Compound	Space group	Functional	Density of states at the Fermi level [per eV per atom]
iridium monoboride (IrB)	P63/mmc	r2SCAN	0.143
NiAs-type CoSb	P63/mmc	r2SCAN	0.489
ThNi2	P6/mmm	r2SCAN	1.079
Hf3SnC2Sb	R3m	r2SCAN	0.327
Au2Co2Ta3	I4/mmm	r2SCAN	0.529
Er10ZrCoNi7Bi11	P1	r²SCAN+rVV10	0.07
PbPt2Te	P-6m2	r2SCAN	0.48